HSE06 + spin-orbit coupling gives valence-band holes in LaY3B4O12 (space group R32) a thermopower S with 1e+18 carriers/cm³ at 900 K of 769 μV/K, a thermopower S with 1e+19 carriers/cm³ at 900 K of 571 μV/K, a thermopower S with 1e+20 carriers/cm³ at 900 K of 375 μV/K and a thermopower S with 1e+21 carriers/cm³ at 900 K of 194 μV/K.